Calculated properties

wurtzite gallium nitride (P6$_3$mc, no. 186), Al–vacancy complex (Al$_{\mathrm{Ga}}$–V$_{\mathrm{Ga}}$), charge -1, C1 symmetry, local vibrational mode: the 3rd highest of 5, in a phonon gap | r2SCAN meta-GGA | share of the mode's kinetic energy (on a nearby N, the lower in share of 2 such) 0.02 | angle of the motion from the c axis (for the defect's Al) 90 degrees
zinc-blende InP (F-43m), Cd on In's site next to N on P's site, charge -1, C3v symmetry, local vibrational mode: the 2nd highest of 2 | r2SCAN meta-GGA | share of the mode's kinetic energy (on the defect's N) 0.89 | angle of the motion from a ⟨111⟩ direction (for the defect's N) 0 degrees